When the (010) facet of löllingite (FeAs2) (thickness t = 18.0 Å) is calculated with MS2 (remark: doubtful), the electron affinity χ is 4.9 eV.